Formula  Case  Method  Remark  Bader charge of the reacting H atom at the transition state [e]  Bader charge of the reacting Al atom at the transition state [e]
non-crystalline SiO2 with 4.1 surface OH groups per square nanometer  reaction O-H* + AlMe2(OiPr) → O-AlMe2* + iPrOH (AlMe2(OiPr) = isopropoxodimethylaluminium) at a full inhibitor layer of (dimethylamino)trimethylsilane (bound by SiMe3(NMe2) + H* → SiC3H9* + C2H7N; 2.8 per nm²), 1.45 nm² supercell  r2SCAN+rVV10  one patch of a glass that a learned potential made; the slab has a lower form  0.63  2.48